Crystal, Space group, System, Functional, Theoretical band gap [eV]
K6MnTe4, P63mc, spins ferromagnetic, HSEsol, 2.30